DFT results

At the RPBE on r2SCAN geometries level, Ni_Ta in AlCTa2 in P63/mmc (remark: not checked against measurements) shows a dissolution energy of Ni with elemental bulk Ni and Ta as reference states of 2.04 eV. At the optB86b-vdW on r2SCAN geometries level, Pt on Ta's site in TaN in P-62m (the lowest of the inequivalent sites) (remark: not checked against measurements; may not be converged with the cell's size) shows a dissolution energy of Pt with elemental bulk Pt and Ta as reference states of 4.04 eV. At the r2SCAN meta-GGA level, Na_W in wolfram in Pm-3n (energetically preferred site among the inequivalent ones) (remark: not checked against measurements) shows an E_sol(Na) vs. bulk Na of 4.33 eV. According to RPBE on r2SCAN geometries, Ag_Si in trinickel silicide in Pm-3m (remark: not checked against measurements) has a dissolution energy of Ag with elemental bulk Ag and Si as reference states of 3.17 eV. At the r2SCAN on r2SCAN+rVV10 geometries level, one N2 molecule in vitreous Y2Si2O7 (at the minimum-energy site of one simulation cell, centre 2.34 Å from the closest atom of the guest-free glass, closest contact N···O = 2.45 Å) (remark: not checked against measurements; a learned potential made the glass) shows an E_sol (vs. free gas, < 0 if bound) of 0.82 eV.